Calculated properties

| compound | theory | remark | result |
|---|---|---|---|
| In0.8125Al0.1875As0.8125Sb0.1875/GaSb on GaSb(001) | HSE06+SOC | - | electron barrier from the first layer into the second 0.638 eV; hole barrier from the first layer into the second -0.500 eV; theoretical first layer's gap 0.451 eV; theoretical second layer's gap 0.589 eV |
| junction between KxNa1−xTaO3 (x = 0.5) and LaxY1−xScO3 (x = 0.5) on SrTiO3(001) | a dielectric-dependent hybrid+SOC | this method failed a lab check: barrier for electrons | electron barrier from the first layer into the second 2.576 eV |
| junction between LaLuxY1−xO3 (x = 0.5) and BaxPb1−xHfO3 (x = 0.5) on LaLu0.5Y0.5O3(001) | a dielectric-dependent hybrid+SOC | this method failed a lab check: barrier for electrons | electron barrier from the first layer into the second -2.090 eV |
| junction between ZnO and Mg0.125Cd0.0625Zn0.8125O on ZnO(10−10) | HSE06+SOC | - | electron barrier from the first layer into the second 0.012 eV; theoretical first layer's gap 2.471 eV; theoretical second layer's gap 2.550 eV |
| junction between In0.875Al0.125As0.25P0.75 and In0.5625Ga0.4375As0.5625P0.4375 on InP(110) | HSE06+SOC | - | electron barrier from the first layer into the second -0.215 eV; hole barrier from the first layer into the second -0.244 eV; theoretical first layer's gap 1.348 eV; theoretical second layer's gap 0.889 eV |
| junction between GaP and AlAs1−xPx (x = 0.5) on GaP(001) | HSE06+SOC | - | electron barrier from the first layer into the second -0.565 eV; hole barrier from the first layer into the second 0.199 eV; theoretical first layer's gap 2.218 eV; theoretical second layer's gap 1.852 eV |
| junction between In0.5625Al0.25Ga0.1875As and InP on InP(001) | HSE06+SOC | - | electron barrier from the first layer into the second 0.080 eV; hole barrier from the first layer into the second 0.322 eV; theoretical first layer's gap 0.981 eV; theoretical second layer's gap 1.384 eV |
| junction between Si1−xGex (x = 0.25) and Si1−xGex (x = 0.78125) on Si0.25Ge0.75(001) | HSE06+SOC | - | electron barrier from the first layer into the second 0.541 eV; hole barrier from the first layer into the second -0.306 eV; theoretical first layer's gap 0.704 eV; theoretical second layer's gap 0.938 eV |
| junction between AlxGa1−xN (x = 0.3125) and InxGa1−xN (x = 0.125) on GaN(0001) | HSE06+SOC | - | electron barrier from the first layer into the second -0.711 eV; theoretical first layer's gap 3.795 eV; theoretical second layer's gap 2.746 eV |
| junction between GaAs1−xSbx (x = 0.5625) and Al0.25Ga0.75As0.3125Sb0.6875 on InP(001) | HSE06+SOC | - | electron barrier from the first layer into the second 0.333 eV; hole barrier from the first layer into the second -0.025 eV; theoretical first layer's gap 0.693 eV; theoretical second layer's gap 1.001 eV |
| junction between Zn0.5Cd0.5S0.375Se0.625 and Zn0.625Cd0.1875Mg0.1875Se on GaAs(001) | HSE06+SOC | - | electron barrier from the first layer into the second 0.307 eV; hole barrier from the first layer into the second -0.018 eV; theoretical first layer's gap 1.967 eV; theoretical second layer's gap 2.256 eV |
| junction between AlAs1−xSbx (x = 0.625) and InAs on GaSb(001) | HSE06+SOC | - | electron barrier from the first layer into the second -1.134 eV; hole barrier from the first layer into the second 0.070 eV; theoretical first layer's gap 1.326 eV; theoretical second layer's gap 0.263 eV |